First-principles data

| formula | case | functional | remark | stable charge across the gap of InAs [e] |
|---|---|---|---|---|
| interstitial H near the interface of HfO2 on In-terminated InAs(001) | 0.8 Å into the amorphous HfO2 from interface 1, the upper cation-terminated (001) face of InAs against HfO2, bonded to 1 O at charge +1, bonded to 1 Hf + 1 In at charge -1 | r2SCAN | one site in one model; shallow levels aren't counted | 1 |